First-principles data

When a Si dangling bond (backed by two Si and one Ge) near the interface of nitrided SiO2 on Si0.75Ge0.25(110) strained to Si (0.7 Å into the Si0.75Ge0.25 from interface 1) is calculated with r2SCAN (remark: one site in one model; one charge is only metastable; the same calculation in HSE06 failed its lab check on Si and SiC), the (+1/0) charge transition level above the VBM of Si0.75Ge0.25 is -0.28 eV.